bixbyite In2O3 (Ia-3), Zn_{i} center | the study of a defect (r2SCAN, against HSE06's band edges) | mid-gap defect formation energy in the most favourable chemical-potential limit -0.39 eV | interstitial formation energy at mid-gap (elemental reference) -0.59 eV
triclinic Ge4SeS3 (P-1), Bi_{Se} center | the study of a defect (r2SCAN+rVV10, along one configuration coordinate) | FWHM of the defect emission band at 300 K 0.26 eV | Huang-Rhys factor of the defect 13.2
monoclinic Mg2C3 (C2/m), O_{i} center | r²SCAN | binding energy E_b of one inserted O atom 1.70 eV | relaxation volume of one O interstitial 11.9 Å³ | change in the cell's net magnetic moment due to a single oxygen interstitial 0.00 Bohr magnetons
ZnBeSi2N4 (I-4) | r²SCAN | bulk modulus 224 GPa
orthorhombic LaIrIn2 (Cmcm) | r²SCAN | cell volume per atom 23.4 Å3/atom
monoclinic Tm2S3 (P21/m), P_{S} center | the study of a defect (r2SCAN, against HSE06's band edges, with one trapped carrier's self-interaction removed) | mid-gap defect formation energy in the most favourable chemical-potential limit 1.11 eV
monoclinic CaHf4N6 (C2/m) | r²SCAN | bulk modulus 157 GPa
monoclinic KAg2Te2 (P21/m), (010) slab | r2SCAN+rVV10 | work function Φ 4.47 eV
orthorhombic Cu2MgSiS4 (Pmn21), (010) slab | the study of adsorption in HSE06 (starting from r2SCAN's structures) | HSE06-calculated oxygen adsorption energy ΔE_O 1.92 eV | HSE06-calculated sulfur adsorption energy ΔE_S 1.39 eV | E_ads(O) − E_ads(S) (HSE06) 0.54 eV
trigonal Sr7LaBi16O48 (P-31m) | HSE (remark: with spin-orbit coupling) | energy relative to competing phases 44 meV atom⁻¹
orthorhombic Ca3PbS4 (Pmmm) | G0W0@r2SCAN | theoretical G₀W₀ quasiparticle band gap 3.17 eV
tetragonal CuGa2AsTe2 (I-4m2) | HSE | theoretical direct gap E_g^dir 0.94 eV | theoretical energy gap including spin-orbit interaction 0.75 eV
c-Zr3N4 | HSE | theoretical direct gap E_g^dir 1.56 eV [measured: band gap = 1.6 eV (cubic (c-Zr3N4))]
rhombohedral Ta5W2 (R-3m) | r²SCAN | bulk modulus 230 GPa
rhombohedral K2Pt3SnSe6 (R-3m), neutral V_{Se} center, Se-rich | r2SCAN+rVV10 | ΔE_f 3.09 eV
hexagonal Ce5Si3 (P63/mcm), (10-12) slab | r²SCAN | work function Φ 3.04 eV